DFT results

## clean Ru(0001), reaction Hf(OtBu)4 → C16H35HfO4* + H* (by C-H scission; Hf(OtBu)4 = tetrakis(tert-butoxo)hafnium) at a full inhibitor layer of bis(dimethylamino)dimethylsilane (bound by SiMe2(NMe2)2 → SiC6H17N2* + ½ H2; 1.9 per nm²), 1.57 nm² cell, gas at 10 Pa
transition-state theory on optB88-vdW//r²SCAN+rVV10 results
remark: not checked against measurements; the inhibitors move aside, over an unknown barrier; with estimated vibrations
Arrhenius activation energy of the reaction from the adsorbed state (250 °C): 1.90 eV
log10 of the rate constant of the reaction from the adsorbed state in s⁻¹ (250 °C): -6.9
log10 of the reverse rate constant in s⁻¹ (250 °C): 1.9
log10 of the reaction probability per collision (250 °C): -17.3

## amorphous SiO2 with 4.1 OH/nm², reaction O-H* + Ru(EtCp)(NC4H4) → O-Ru(EtCp)* + pyrrole (Ru(EtCp)(NC4H4) = (ethylcyclopentadienyl)(pyrrolyl)ruthenium) at a full inhibitor layer of acetic acid (bound by AcOH + OH* → C2H3O2* + H2O; 3.4 per nm²), 1.45 nm² cell, gas at 10 Pa
transition-state theory on r²SCAN+rVV10 results
remark: not checked against measurements; from a constrained structure, not a true saddle; one patch of a glass that a learned potential made; the slab has a lower form; with estimated vibrations
Arrhenius activation energy of the reaction from the adsorbed state (250 °C): 2.34 eV
log10 of the prefactor of the reaction from the adsorbed state in s⁻¹ (250 °C): 11.8
log10 of the rate constant of the reaction from the adsorbed state in s⁻¹ (250 °C): -10.8
log10 of the reverse rate constant in s⁻¹ (250 °C): 1.6
log10 of the reaction probability per collision (250 °C): -22.6

## clean Cu(111), reaction [C4H10O3P]* + HfCl4 → Cl* + [C4H10O3P]HfCl3* at a full inhibitor layer of butylphosphonic acid (bound by BuPO3H2 → PC4H10O3* + ½ H2; 5.4 per nm²), 1.48 nm² cell, gas at 10 Pa
transition-state theory on r²SCAN+rVV10 results
remark: not checked against measurements; a higher saddle may lie on the way; an inhibitor lifts off the surface, over an unknown barrier; from a constrained structure, not a true saddle; includes a rearrangement of the surface; the top may be a constrained point on the way into the layer; with estimated vibrations
Arrhenius activation energy of the reaction from the adsorbed state (250 °C): 0.64 eV
log10 of the prefactor of the reaction from the adsorbed state in s⁻¹ (250 °C): 12.7
log10 of the rate constant of the reaction from the adsorbed state in s⁻¹ (250 °C): 6.6
log10 of the reverse rate constant in s⁻¹ (250 °C): 8.1
log10 of the forward rate per site in s⁻¹, ignoring the reverse reaction (250 °C): -3.8

## bare W(110), reaction Hf(MeCp)2Me(OMe) → C14H19HfO* + H* (by C-H scission; Hf(MeCp)2Me(OMe) = methoxo(methyl)bis(methylcyclopentadienyl)hafnium) at a full inhibitor layer of ethanol (bound by EtOH → C2H5O* + ½ H2; 6.7 per nm²), 1.48 nm² cell, gas at 10 Pa
transition-state theory on r²SCAN+rVV10 results
remark: not checked against measurements; an unconfirmed saddle; its electronic state is in doubt; the inhibitors move aside, over an unknown barrier; with estimated vibrations
Arrhenius activation energy of the reaction from the adsorbed state (250 °C): 2.47 eV
log10 of the prefactor of the reaction from the adsorbed state in s⁻¹ (250 °C): 10.7
log10 of the rate constant of the reaction from the adsorbed state in s⁻¹ (250 °C): -13.1
log10 of the reaction probability per collision (250 °C): -26.1

## amorphous WO3 with 4.1 OH per nm² (a model of tungsten's native oxide), reaction OH* + BuPO3H2 → O2P(OH)Bu* + H2O (BuPO3H2 = butylphosphonic acid), 1.46 nm² cell, gas at 10 Pa
transition-state theory on r²SCAN+rVV10 results
remark: this method missed its lab check on sticking probabilities; an upper limit; from a constrained structure, not a true saddle; one patch of a glass that a learned potential made; with estimated vibrations
Arrhenius activation energy of the reaction from the adsorbed state (250 °C): 1.05 eV
log10 of the prefactor of the reaction from the adsorbed state in s⁻¹ (250 °C): 12.0
log10 of the rate constant of the reaction from the adsorbed state in s⁻¹ (250 °C): 1.9
log10 of the reaction probability per collision (250 °C): -2.1

## amorphous HfO2 with 6.7 OH/nm², reaction OH* + HexSH → C6H13S* + H2O (HexSH = hexanethiol), 1.19 nm² cell, gas at 10 Pa
transition-state theory on optB88-vdW//r²SCAN+rVV10 results
remark: r2SCAN+rVV10 missed its lab check on sticking probabilities; a higher saddle may lie on the way; an approximate top, which may be no true saddle; one patch of a glass that a learned potential made
Arrhenius activation energy of the reaction from the adsorbed state (250 °C): 0.39 eV
log10 of the rate constant of the reaction from the adsorbed state in s⁻¹ (250 °C): 8.7
log10 of the reverse rate constant in s⁻¹ (250 °C): 11.1
log10 of the reaction probability per collision (250 °C): 0.0

## bare TiN(100) slab, reaction [C4H9S]* + W(CO)6 → [C4H9S]W(CO)5* + CO at a full inhibitor layer of butanethiol (bound by BuSH → C4H9S* + ½ H2; 5.6 per nm²), less one molecule per cell,, 1.78 nm² cell, gas at 10 Pa
transition-state theory on r²SCAN+rVV10 results
remark: not checked against measurements; a higher saddle may lie on the way; a structure isn't fully relaxed; an unconfirmed saddle; the reference layer relaxed to a lower form; with estimated vibrations
Arrhenius activation energy of the reaction from the adsorbed state (250 °C): 2.93 eV
log10 of the prefactor of the reaction from the adsorbed state in s⁻¹ (250 °C): 10.8
log10 of the rate constant of the reaction from the adsorbed state in s⁻¹ (250 °C): -17.4

## β-Si3N4(0001) with 6.0 OH and 6.0 NH per nm², carrying the product of O-H* + Ru(EtCp)2 → O-Ru(EtCp)* + EtCpH, reaction Ru(EtCp)* + H2 → RuH(EtCp)* + H* (with that H on an atom that held the fragment), 1.50 nm² cell, gas at 10 Pa
transition-state theory on rev-vdW-DF2//r²SCAN+rVV10 results
remark: not checked against measurements; includes a rearrangement of the surface; the slab has a lower form
Arrhenius activation energy of the reaction from the adsorbed state (250 °C): 0.98 eV
log10 of the rate constant of the reaction from the adsorbed state in s⁻¹ (250 °C): 3.3
log10 of the forward rate per site in s⁻¹, ignoring the reverse reaction (250 °C): -3.6

## clean Mo(110), reaction C6H17N2Si* + H2O → SiMe2(NMe2)2 + OH* at a full inhibitor layer of bis(dimethylamino)dimethylsilane (bound by SiMe2(NMe2)2 → SiC6H17N2* + ½ H2; 2.0 per nm²), 1.54 nm² cell, gas at 10 Pa
transition-state theory on optB88-vdW//r²SCAN+rVV10 results
remark: r2SCAN+rVV10 missed its lab check on layers' densities and losses; includes a rearrangement of the surface
Arrhenius activation energy of the reaction from the adsorbed state (250 °C): 0.46 eV
log10 of the rate constant of the reaction from the adsorbed state in s⁻¹ (250 °C): 8.8

## amorphous Al2O3 with 7.2 OH/nm², reaction O-H* + SiHCl3 → O-SiHCl2* + HCl, 1.11 nm² cell, gas at 10 Pa
transition-state theory on ωB97M-V//r²SCAN+rVV10 results
remark: r2SCAN+rVV10 missed its lab check on sticking probabilities; includes a surface proton's move; one patch of a glass that a learned potential made; other bonds change too; the slab has a lower form
Arrhenius activation energy of the reaction from the adsorbed state (250 °C): 0.10 eV
log10 of the rate constant of the reaction from the adsorbed state in s⁻¹ (250 °C): 11.9

## amorphous MoO3 with 4.1 OH per nm² (a model of molybdenum's native oxide), reaction O-H* + Hf(NMe2)4 → O-Hf(NMe2)3* + HNMe2 (Hf(NMe2)4 = tetrakis(dimethylamido)hafnium) at a full inhibitor layer of (dimethylamino)trimethylsilane (bound by SiMe3(NMe2) + H* → SiC3H9* + C2H7N; 2.7 per nm²), 1.46 nm² cell, gas at 10 Pa
transition-state theory on optB88-vdW//r²SCAN+rVV10 results
remark: not checked against measurements; a surface atom is drawn up, over an unknown barrier; from a constrained structure, not a true saddle; may be too low, as electrons probably enter the slab's coarsely sampled conduction band; one patch of a glass that a learned potential made; the top may be a constrained point on the way into the layer; with estimated vibrations
Arrhenius activation energy of the reaction from the adsorbed state (250 °C): 0.85 eV
log10 of the rate constant of the reaction from the adsorbed state in s⁻¹ (250 °C): 3.6
log10 of the reverse rate constant in s⁻¹ (250 °C): -1.0
log10 of the reaction probability per collision (250 °C): -6.3

## H-passivated Si(100)-2×1 with each dimer atom bonded to one H, reaction Si-H* + Ru(chd)(CO)3 → Si-Ru(CO)3(chd·H)* (Ru(chd)(CO)3 = tricarbonyl(1,3-cyclohexadiene)ruthenium), 1.18 nm² cell, gas at 10 Pa
transition-state theory on rev-vdW-DF2//r²SCAN+rVV10 results
remark: this method missed its lab check on sticking probabilities; the saddle may be that of another motion; with estimated vibrations
Arrhenius activation energy of the reaction from the adsorbed state (250 °C): 1.20 eV
log10 of the rate constant of the reaction from the adsorbed state in s⁻¹ (250 °C): 2.0
log10 of the reverse rate constant in s⁻¹ (250 °C): 4.2
log10 of the forward rate per site in s⁻¹, ignoring the reverse reaction (250 °C): -8.1